First-principles data

Q: What does r²SCAN give for ordered AlAs$_{0.25}$Sb$_{0.75}$ [Cmmm] (under 4 GPa)?
A: The longest center-to-vertex distance in the Al coordination polyhedron is 3.385 Å and the ΔV/V is -5.443 %.

Task: estimate the GGA-PBE result for RuFe [Cmmm].
Answer: density of states N(E) averaged over approximately E$_{F}$ ± 0.2 eV 1.303 states/eV per atom, average v$_{F}$ 3.643 10⁵ m/s, DOS spin polarization near E$_{F}$ 5.65 % and highest spin moment of any atom 2.637 μ_B

Task: estimate the PET-MAD-S 1.6 (machine-learned potential) result for Ca$_{3}$H$_{2}$I$_{4}$ [I4/mmm].
Answer: volume 38.9 Å3/atom

Task: estimate the r²SCAN result for NbSiC$_{2}$ [P3m1] (remark: doubtful: it includes the strain energy of another functional's geometry).
Answer: ΔE$_{f}$ -0.07 eV atom⁻¹

Task: estimate the GGA-PBE result for ordered Hf$_{0.25}$Zr$_{0.75}$O$_{2}$ [Pmm2].
Answer: polycrystalline shear modulus in the Voigt-Reuss-Hill approximation 42.99 GPa and VRH Young's modulus 118.8 GPa

Q: What does SevenNet-0 (machine-learned potential) give for Ti4TaN5 [Immm]?
A: The polycrystalline shear modulus in the Voigt-Reuss-Hill approximation is 119.9 GPa, the VRH Young's modulus is 317.4 GPa, the ν$_{VRH}$ is 0.324, the longitudinal sound velocity v$_{l}$ (polycrystalline) is 7.867 km/s, the transverse elastic wave velocity in the polycrystal is 4.017 km/s and the Debye temperature from elastic wave velocities is 624.3 K.

Task: estimate the GGA-PBE result for GeSi$_{11}$ [Cm] (biaxially strained by +1.2% in the (001) plane).
Answer: direction-averaged hole mass m$_{h}$ (harmonic mean) 0.202 mₑ, elastic strain energy 3.292 meV per atom and mean in-plane stress σ$_{∥}$ (positive = tensile) 2.100 GPa

Task: estimate the GGA-PBEsol result for Li$_{2}$Ag$_{2}$SeTe [P4mm].
Answer: lowest zone-center optical phonon frequency (negative if imaginary) 57.57 1/cm

Task: estimate the GGA-PBE result for MnFe$_{2}$Ni$_{9}$ [P$\bar{3}$m1] (biaxially strained by -1.5% in the (0001) plane).
Answer: magnetic moment per atom 1.18 μ_B/atom

Task: estimate the GGA-PBE result for a free-standing 2D crystal of InOCl (strained +1.2% along both in-plane axes).
Answer: lowest zone-center optical phonon frequency (negative if imaginary) 67.65 1/cm

Task: estimate the GGA-PBEsol result for RuSTe [Cm] (+1% biaxial strain in the (001) plane).
Answer: longest center-to-vertex distance in the Te coordination polyhedron 2.866 Å and strain along the (001) plane normal -1.015 %

Task: estimate the GGA-PBEsol result for Ag$_{6}$SiSb [Pmm2].
Answer: density of states N(E) averaged over approximately E$_{F}$ ± 0.2 eV 0.246 states/eV per atom

Task: estimate the GGA-PBE result for KAgBrI [R3m] (under 1 GPa).
Answer: ΔV/V -4.655 %

Task: estimate the r²SCAN result for IrCo$_{3}$ [Pm$\bar{3}$m].
Answer: density of states N(E) averaged over approximately E$_{F}$ ± 0.2 eV 0.789 states/eV per atom, average v$_{F}$ 4.348 10⁵ m/s, DOS spin polarization near E$_{F}$ -56.58 % and highest spin moment of any atom 2.090 μ_B

Q: What does MACE-MPA-0 (machine-learned potential) give for Ga3Al2N2As3 [R3m] (-0.75% uniaxial strain along [0001])?
A: The volume is 18.2 Å3/atom.

Q: What does PBE+U give for EuFe4Ga4Al4 [I4/mmm]?
A: The ΔE$_{f}$ is -0.28 eV atom⁻¹.

Task: estimate the GGA-PBEsol result for Pb2TaTiO6 [Fm-3m].
Answer: ΔE$_{f}$ -2.30 eV atom⁻¹

Task: estimate the LDA result for TiSnS2Se2 [P2/m] (on the lattice of TiPtS2Se2).
Answer: theoretical E$_{gap}$ 0.00 eV

Q: What does PBE+D3(BJ) give for ordered MoSe$_{1.5}$Te$_{0.5}$ [P3m1] (biaxially strained by +1.2% in the (0001) plane) (remark: doubtful: the gap is so narrow that the bands may be inverted)?
A: The direction-averaged hole mass m$_{h}$ (harmonic mean) is 1.105 mₑ.

Experiment gives LiMnPO4 (olivine, Pnma) an ordered moment of 5.2 μB (for Mn, neutron diffraction).
Task: estimate the LAK result for LiMnPO$_{4}$ [I$\bar{4}$].
Answer: highest spin moment of any atom 4.505 μ_B

Task: estimate the GGA-PBE result for Hf$_{4}$Mo$_{2}$BN [P$\bar{3}$m1].
Answer: theoretical E$_{gap}$ 0.00 eV

Task: estimate the r²SCAN result for CoPt$_{3}$Ge$_{4}$ [Pm].
Answer: volume 15.5 Å3/atom

Q: What does PBE+D3(BJ) give for WMo$_{3}$S$_{6}$Se$_{2}$ [Cm] (under 1.5 GPa)?
A: The direction-averaged hole mass m$_{h}$ (harmonic mean) is 0.703 mₑ.

Q: What does GGA-PBE give for Na$_{4}$Cd$_{2}$CS$_{2}$ [P4/mmm]?
A: The ΔE$_{f}$ is -0.08 eV atom⁻¹.

Task: estimate the AM05 result for MgSiSb$_{2}$ [P3m1].
Answer: lowest zone-center optical phonon frequency (negative if imaginary) 31.95 1/cm

Task: estimate the HSE03 result for H$_{4}$MgO$_{2}$Cl$_{2}$ [C2/m].
Answer: theoretical E$_{gap}$ 6.70 eV

Q: What does LDA give for ordered AlAs$_{0.75}$Sb$_{0.25}$ [Pmm2] (biaxially strained by -2.4% in the (100) plane)?
A: The elastic strain energy is 12.56 meV per atom and the mean in-plane stress σ$_{∥}$ (positive = tensile) is -3.578 GPa.

Task: estimate the HSEsol result for Li$_{3}$SbNi$_{2}$O$_{6}$ [C2/c] (remark: doubtful: it includes the strain energy of another functional's geometry).
Answer: relative energy vs. the C2/m ordering with 67% heteroatomic pairs 107.4 meV per atom

Task: estimate the PET-OMat-S (machine-learned potential) result for Sc$_{2}$AlN$_{3}$ [P$\bar{3}$m1].
Answer: polycrystalline shear modulus in the Voigt-Reuss-Hill approximation 136.5 GPa, VRH Young's modulus 336.1 GPa, single-crystal elastic constant C11 407.8 GPa, single-crystal elastic constant C12 119.6 GPa, single-crystal elastic constant C13 92.85 GPa and single-crystal elastic constant C33 449.4 GPa

Task: estimate the rigid-ion Morse (force field) result for Sr$_{2}$ZrSnO$_{6}$ [Pmm2] (remark: doubtful).
Answer: volume 14.0 Å3/atom

Q: What does GGA-PBE give for SnSi$_{2}$CGe$_{2}$ [Cm] ([001], [010] shear strain component = +1.12%)?
A: The density of states N(E) averaged over approximately E$_{F}$ ± 0.2 eV is 0.171 states/eV per atom, the elastic strain energy is 0.501 meV per atom and the tangential stress is 0.730 GPa.

Experimentally, In2O3 (cubic, Ia-3) has a band gap of 2.8 eV (direct).
Q: What does r²SCAN give for In$_{2}$O$_{3}$ [Pbcn]?
A: The theoretical smallest direct gap is 1.380 eV.